DFT results

r²SCAN+rVV10 run on α-cristobalite SiO2(101) with 4.9 single silanols per nm², etch step (*O)SiF3 + HF(g) + NH3(g) → *OH + NH3(g) + SiF4(g) (HF breaking the last Si-O back bond, with NH3 as the proton's relay), 1.63 nm² cell (remark: a proton is already shared or passed in the adsorbed state) finished: zero-point energy correction to the co-adsorption energy of the two reactant molecules = 0.27 eV
r²SCAN+rVV10 run on amorphous Al2O3 with 7.2 F per nm², etch step *AlF2 + *O + HF(g) + H2O(g) → *AlF2-F + *O-H + H2O(g), where F is shared with Al (HF splitting its H-F bond over AlF2 and O, with H2O as the proton's relay), at a site with one Al that starts bonded to F at 1.65, F at 1.72, O at 1.79 and O at 1.82 Å, 1.11 nm² cell (remark: one patch of a glass that a learned potential made; one site of one small amorphous model; the surface is metastable, as it has a lower form) finished: zero-point energy correction to the co-adsorption energy of the two reactant molecules = 0.19 eV